1. Cu1 Ge3 Sc2 (space group P-6m2, no. 187): LDA D(E) averaged from about 0.2 eV below to about 0.2 eV above EF 0.440 states/eV per atom
2. As2 Ba3 Bi1 Na3 (space group P-62m, no. 189), under an applied pressure of 3 GPa: PBEsol V/N 29 Å³ per atom
3. Ga2 Hf1 Mg1 O6 (space group R3, no. 146), under uniaxial strain of +1.5% in the [0001] direction: HSE06+BSE n(589 nm) with excitonic effects 2.066
4. Ca5Pt2Sn (space group I4/mcm): SevenNet-l3i5 (machine-learned potential) shear modulus (VRH average) 16.17 GPa, Young's modulus (Voigt–Reuss–Hill average) 42.81 GPa, single-crystal elastic constant C11 60.82 GPa, single-crystal elastic constant C12 34.77 GPa, single-crystal elastic constant C13 31.80 GPa, single-crystal elastic constant C33 48.75 GPa